Simulation summary

otherwise H-covered AlN(0001), reaction N2H4(g) + C2H5* → N2H3* + C2H6(g) (exchange with a surface group; the molecule's H atom bonds to the surface group's C atom, and the rest of the molecule stays on the surface) at a surface Al atom, H on three top atoms in four, a neighbouring Al bears H, 1.00 nm² cell by HSE06-D3(BJ)//r2SCAN+rVV10 (remark: not checked against measurements; the surface rearranged as it relaxed) → activation energy from the adsorbed state 1.63 eV, E(TS) − E(separated reactants) -0.94 eV, reverse barrier from the adsorbed products 2.13 eV